Simulation summary

r2SCAN with HSE06 band edges gives Pt<sub>3</sub>Hf on an a-SiO<sub>2</sub> substrate (remark: a learned potential made the glass; doubtful) a Schottky barrier Φ<sub>p</sub> of 4.552 eV.